At the rev-vdW-DF2 level, the CH3CH2OH* → CH2CH2OH* + H* step on the (0001) facet of Ru precovered with 1.3 DMBD per nm² (1.59 nm² cell, dmbd: 2,3-dimethylbutadiene) shows a C-H distance in the transition state (breaking bond) of 1.50 Å, a magnitude of the transition state's imaginary frequency (rigid slab) of 967 cm-1, a net Bader charge on the adsorbate in the transition state of -0.18 e and a zero-point correction to the forward barrier of -0.15 eV.

According to RPBE on r2SCAN geometries, vacancy-assisted Bi migration in AlTa2C (space group No. 194) (on the Al sublattice, in a pair with one Al vacancy) (remark: the same calculation in r2SCAN missed its lab check; may not be converged with the cell's size) has an activation energy of diffusion at a fixed vacancy concentration of 0.15 eV.

According to r2SCAN, an O atom (bonded to 1 In and 2 Ga; 2.91 Å from the defect) at an O vacancy holding two H (charge +2; as one H on metal and a hydroxyl; the missing O was bonded to 2 In and 1 Ga; nearest metals Ga at 1.8 Å, In at 2.3 Å, In at 2.9 Å, In at 3.7 Å and Ga at 3.7 Å) in amorphous oxide of In and Ga in the atomic ratio 1:1 (remark: such values missed their lab check; a learned potential made the glass) has a quadrupole coupling C_Q of ¹⁷O of 6.20 MHz and a field-gradient asymmetry η of 0.23.

According to PBEsol, S diffusion along the coincidence interface of Ru(0001) with Si-terminated 3C-SiC(111) (4:3 heterointerface supercell, azimuthal angle 30°, misfit strain of 1.4% and 1.4% accommodated in SiC) (remark: the same calculation in r2SCAN missed its lab check; an idealized interface) has a migration barrier of the pair of substitutional S and a vacancy on Ru sites (along [2-1-10]) of 1.35 eV, a migration barrier of the pair of substitutional S and a vacancy on Ru sites (along [01-10]) of 1.35 eV, a migration barrier of the S interstitial or interstitialcy (along [2-1-10]) of 0.79 eV and a migration barrier of the S interstitial or interstitialcy (along [01-10]) of 0.79 eV.

At the HISS level, missing O atom with F added, near the boundary of amorphous La2O3 on amorphous SiO2 (d_int = 3.1 Å (in a-La2O3, from interface #1)) (remark: one site in one model; shallow levels aren't counted) shows a stable charge with the Fermi level at the VBM of amorphous La2O3 of 1 e and a stable charge with the Fermi level at the CBM of amorphous La2O3 of -1 e.

At the RPBE//r2SCAN+rVV10 level, the reaction Li(OiPr)* → Li vacancy + Li(OiPr)(g) at a top Li atom (originally bonded to 5 F) on LiF(100) surface (A = 1.18 nm² per surface cell) (remark: not checked against measurements) shows a desorption energy of the etch product of 2.47 eV.

At the r2SCAN level, an O atom (bonded to 2 Ga and 1 Zn; 3.54 Å from the defect) at interstitial H (charge +1; as a hydroxyl; nearest metals Ga at 2.4 Å, Ga at 2.4 Å, Zn at 2.5 Å, Zn at 2.6 Å and Zn at 2.9 Å) in amorphous Ga-Zn oxide (Ga:Zn = 1:1) (remark: such values missed their lab check; a learned potential made the glass; the sign means little, as η is near 1) shows a quadrupole coupling C_Q of ¹⁷O of -4.70 MHz and a field-gradient asymmetry η of 0.94.

At the LAK on r2SCAN geometries level, an In atom (bonded to 5 O and 1 H; to 5 O without the defect; 2.05 Å from the defect) at an O vacancy holding one H (charge +1; as H on metal; the missing O was bonded to 1 In and 2 Ga; nearest metals Ga at 1.8 Å, Ga at 1.9 Å, In at 2.1 Å, Ga at 3.0 Å and Ga at 3.3 Å) in amorphous oxide of In and Ga in the atomic ratio 1:2 (remark: such values missed their lab check, which had only other elements; a learned potential made the glass) shows a quadrupole coupling C_Q of ¹¹⁵In of 272 MHz.

At the r2SCAN level, cleavage along a (111) plane doped with Te at Rh sites in elemental rhodium (space group No. 225) (4.0 Te atoms/nm² (1 per 4 primitive surface cells), charge-neutral supercell, cleaved between atomic layers 2.19 Å apart) (remark: not checked against measurements) shows a change in the rigid work of separation per Te atom (from the pure crystal's) of -1.84 eV, a peak traction (in rigid separation) of 25.6 GPa and a relative change in the peak traction (from the pure crystal's) of -25.8 %.

At the r2SCAN+rVV10 level, the band of the O-H stretch of OH bonded to two Ir (one mode per cell) at the reacting site before the step OH* → O* + H* (earlier: OH is adsorbed alone) on bare Ir(111) surface (A_cell = 1.0 nm²) (remark: such values missed their lab check in r2SCAN+rVV10) shows a harmonic wavenumber of 3641 cm-1, an anharmonic wavenumber (Morse estimate) of 3439 cm-1 and a harmonic wavenumber with D in place of H of 2650 cm-1.

At the HSE06 level, La substituting for Hf complexed with F substituting for O in monoclinic hafnium(IV) oxide (charge -1, spin 1/2, on the O site with 3 Hf at a mean 2.08 Å, about C1 symmetry, nucleus: La with 6 O at 2.22 to 2.43 Å and 1 F at 2.34 Å, part of the defect, 4.23 Å from the atom with the most spin) (remark: hardly checked against measurements for such a metal; this charge is never the stable one; the isotropic part lacks core polarization) shows an isotropic ¹³⁹La hyperfine coupling a of -0.39 MHz and an axial ¹³⁹La hyperfine coupling b (A∥ = a + 2b) of 0.14 MHz.

At the transition-state theory with Eckart tunneling on ωB97M-V//ωB97X-D3(BJ) level, the exchange reaction W(CH3)3Cl3(g) + Al(CH3)3(g) → W(CH3)4Cl2(g) + Al(CH3)2Cl(g) (remark: not checked against measurements; overstated, as the saddle lies below the reactants) shows a log10 of the rate constant in cm³ molecule⁻¹ s⁻¹ (100 °C, high-pressure limit) of -12.2, a log10 of the rate constant in cm³ molecule⁻¹ s⁻¹ (200 °C, high-pressure limit) of -13.0, a log10 of the rate constant in cm³ molecule⁻¹ s⁻¹ (300 °C, high-pressure limit) of -13.5 and a log10 of the rate constant in cm³ molecule⁻¹ s⁻¹ (400 °C, high-pressure limit) of -13.8.

According to HSE06 on r2SCAN geometries, a Zn atom (neighbours O at 1.93, 1.95, 2.02, 2.25 and 2.32 Å; nearest metal Ga at 2.99 Å; 5.19 Å from the defect) at an O vacancy holding one H (charge 0; as H on metal; the missing O was bonded to 2 Ga and 2 Zn; nearest metals Ga at 1.8 Å, Ga at 2.1 Å, Zn at 2.5 Å, Zn at 2.9 Å and Zn at 2.9 Å) in amorphous In-Ga-Zn-O (In:Ga:Zn = 1:3:6) (remark: not checked against measurements; a learned potential made the glass; the isotropic part lacks core polarization; this form is never the stable one in HSE06) has an isotropic ⁶⁷Zn hyperfine coupling of 14.2 MHz, a principal ⁶⁷Zn hyperfine value (smallest in size) of 13.6 MHz, a principal ⁶⁷Zn hyperfine value (middle in size) of 13.7 MHz and a principal ⁶⁷Zn hyperfine value (largest in size) of 15.4 MHz.

According to PW6B95-D3(BJ)//ωB97X-D3(BJ), the entrance-channel complex of the gas-phase SiH(OCH3)3 + BH3 → SiH2(OCH3)2 + BH2OCH3 exchange reaction (total electron spin 0) (remark: not checked against measurements) has an enthalpy at 298 K relative to the separated reactants of -79.8 kJ/mol.

At the r2SCAN on HSE06 geometries level, an interstitial Na atom complexed with Al substituting for Si in low quartz (silicon(IV) oxide) (charge -1, spin 1/2, about C1 symmetry, nucleus: O with 1 Si at 1.65 Å, 1 Al at 1.72 Å and 1 Na at 2.19 Å, 1.65 Å from the atom with the most spin) (remark: this charge is never the stable one) shows a quadrupole coupling eQVzz/h of ¹⁷O of -4.32 MHz and a net spin on the atom (in its Voronoi cell) of 0.024 electrons.

According to r2SCAN, substitutional Sc in osmium (space group No. 194) (remark: not checked against measurements) has a solution energy (against bulk Sc) of -0.11 eV.

According to HSE06+D3(BJ), (V_O + Cl) near the interface of monolayer WSe2 with an overlying amorphous HfO2 film (d_int = 2.0 Å (in a-HfO2, from interface #1)) (remark: one site in one model; shallow levels aren't counted) has a stable charge across the gap of monolayer WSe2 of 1 e.

At the r2SCAN+rVV10 level, (Na, Ga) co-doped layered hexagonal ZnO with 16.7% Na and 16.7% Ga on the cation sites, layers held flat (0 GPa, Zn32Na8Ga8O48 quasirandom supercell, single configuration) (remark: not checked against measurements) shows a lattice constant a of 3.472 Å and a lattice constant c of 4.384 Å.

At the optB88-vdW//rev-vdW-DF2 level, the reaction MoH2Cp2* + H* → MoHCp2* + H2* on Mo(110) precovered with 4.6 H per nm² (lateral cell area: 1.75 nm²) (remark: the same calculation in rev-vdW-DF2 missed its lab check on clean surfaces' barriers; the clean surface was searched harder than the layer; only an estimate, as no saddle converged; the clean surface's cell may differ in width; the clean surface's value is doubtful) shows an energy of the transition state less that on the clean surface, both relative to the gas of -0.56 eV.

At the PBEsol level, the band of the Mo-O stretch of O bonded to Al and Mo (one mode per cell) at the reacting site after the step MoO2Cl2 → MoOCl2* + O* on bare Al(111) (1.1 nm² cell) (remark: not checked against measurements; the product may have lower forms) shows an infrared intensity (per cell, field normal to the surface) of 13 km/mol.

According to r2SCAN, 4H-SiC (P63mc) with a substitutional Pb concentration of 3.0×10²¹/cm³ (6.25% of C lattice sites) (neutral dopants repeated periodically, hexagonal (h) site with 4 Si neighbors, r2SCAN lattice constants of the undoped host, site symmetry 3m) (remark: not checked against measurements; the structure may be peculiar to so small a cell; another form is close in energy, and other methods may prefer it) has a mean nearest-neighbor distance of Pb of 2.373 Å, a shortest nearest-neighbor distance of Pb of 2.321 Å, a longest nearest-neighbor distance of Pb of 2.391 Å, a displacement of Pb from the lattice site of 0.00 Å, a mean nearest-neighbor distance of the replaced atom in the undoped host of 1.886 Å and a mean linear lattice strain if the cell were freed of 2.430 %.

At the DD-r2SCAN level, W substituting for In in indium monophosphide (total spin moment of 2 μB in the +1 charge state and 1 μB in the 0 charge state) (remark: from an extrapolated curve; such barriers missed their lab check, and real ones can be far lower) shows a classical capture barrier from the configuration-coordinate curves (electron capture at charge +1) of 0.05 eV.

According to HISS, the Ga interstitial at the a-SiO2/a-InGaZnO4 interface, structural model 2 (host a-SiO2, depth from interface 2: 2.3 Å, bonded neighbors: 4 O at q = +3, 1 O at q = +1) (remark: one site in one model; shallow levels aren't counted; its depth differs with its charge) has a stable charge with the Fermi level at the VBM of amorphous InGaZnO4 of 3 e and a stable charge with the Fermi level at the CBM of amorphous InGaZnO4 of 1 e.

At the transition-state theory on RPBE with PBEsol's prefactor level, a single Bi atom adsorbed at an A-type, square-microfaceted step of Pt(111) (remark: the same calculation in r2SCAN+rVV10 missed its lab check on barriers) shows a rate per path of hopping along the step's foot (25 °C) of 11000 s⁻¹, a rate per path of hopping along the step's foot (100 °C) of 500000 s⁻¹, a rate per path of hopping along the step's foot (250 °C) of 3.9e+07 s⁻¹ and a rate per path of hopping along the step's foot (400 °C) of 4.4e+08 s⁻¹.

According to optB88-vdW//rev-vdW-DF2, NiCp(NO) adsorbed on Ni-terminated δ-Ni2Si(100) (axes b < a < c) precovered with 4.8 I per nm² (lateral cell area: 1.05 nm²) (remark: the same calculation in rev-vdW-DF2 missed its lab check on clean surfaces) has an adsorption energy (negative if bound) of -1.50 eV.

At the HSE06 on r2SCAN geometries level, a Ga atom (bonded to 5 O; 2.48 Å from the defect) at an O vacancy holding one H (charge -1; as H on metal; the missing O was bonded to 4 Ga; nearest metals Ga at 1.4 Å, Ga at 1.8 Å, Ga at 2.3 Å, Ga at 2.5 Å and Ga at 3.3 Å) in amorphous oxide of In and Ga in the atomic ratio 1:5 (remark: such values missed their lab check; a learned potential made the glass; it may ionize in a larger cell; metals trap two of the electrons, and in HSE06 such forms are almost never as stable as charge +1) shows a quadrupole coupling C_Q of ⁷¹Ga of -15.6 MHz.

At the rev-vdW-DF2//r2SCAN+rVV10 level, the reaction H2S(g) → S(surface) + H2(g) on S-covered Cu(100) at a coverage of 3.9 S atoms/nm², starting from the clean surface (A = 1.01 nm² per surface cell) (remark: r2SCAN+rVV10 missed its lab check) shows a mean reaction energy (from zero up to this coverage) of -1.77 eV.

At the r2SCAN level, an O vacancy near the interface of amorphous SiO2 on β-Ga2O3(-201) (5.8 Å into the amorphous SiO2 from interface 2, at a site bonded to 2 Si) (remark: one site in one model; not converged with the cell's size; the same calculation in HSE06 missed its lab check) shows a transition level above valence band of β-Ga2O3 (+2/0) of 1.80 eV.

According to HSE06 on r2SCAN geometries, an O atom (bonded to 3 Ga; 3.14 Å from the defect) at interstitial H (charge -1; as a hydroxyl; nearest metals Ga at 2.3 Å, Ga at 2.6 Å, Ga at 2.7 Å, Zn at 3.0 Å and Ga at 3.2 Å) in amorphous oxide of Ga and Zn in the atomic ratio 5:1 (remark: such values missed their lab check; a learned potential made the glass; metals trap two of the electrons; includes a lasting rearrangement of the glass) has a quadrupole coupling C_Q of ¹⁷O of 5.65 MHz.

According to rev-vdW-DF2//r2SCAN+rVV10, the reaction N(surface) + 3 HBr(g) → 3 Br(surface) + NH3(g) on rearranged form of bare β-Si3N4(0001), after replacing 4.0 N per nm² by 3 Br each (1.50 nm² cell) (remark: not checked against measurements; a rebuilt layer, which a real surface needn't reach; its edge-sharing tetrahedra may be unusually reactive) has a mean reaction energy (from zero up to this coverage) of -2.89 eV and a mean reaction energy (from 2.7 per nm² up to this coverage) of 0.44 eV.

According to PBE0-D4//rev-vdW-DF2, gaseous BiC4H10 in the saturated vapor over solid Bi2(Et)4 (molecular crystal, space group P21/c, 2 formula units per primitive cell) (remark: the same calculation in rev-vdW-DF2 missed its lab check on differences between like compounds; melting and decomposition are ignored; this method overstates metal-organics' vapor pressures, on average over tenfold) has a mole fraction (at the temperature where the vapor pressure is 1 Torr) of 1.4e-08.

According to PBEsol on r2SCAN geometries, the model's 8 Al atoms bonded to six O in the amorphous Al2O3 in a stack of TaN(001)/a-Al2O3/TaN(001) stack (remark: atoms' shifts narrowly missed their lab check; one small model of the interface; the stack has a lower, rebuilt form; the shift's zero is unsure by a few tenths of an eV; the frozen core made Al's shifts 12% off in test molecules) has a mean initial-state Al 2p binding-energy shift (relative to the mean line 3 to 5.5 Å from the metal in the amorphous Al2O3) of 0.01 eV, a lowest initial-state Al 2p binding-energy shift (relative to the mean line 3 to 5.5 Å from the metal in the amorphous Al2O3) of -0.31 eV and a highest initial-state Al 2p binding-energy shift (relative to the mean line 3 to 5.5 Å from the metal in the amorphous Al2O3) of 0.37 eV.